{"compound": "Al₇BN₈", "space_group": "Cm", "system": "point defect Re_B, chemically ordered alloy", "method": "HSE06", "distance from the Re atom to its nearest neighbour, N (charge -2) [Å]": 2.21, "displacement of the Re atom from the lattice site (charge -2) [Å]": 0.51}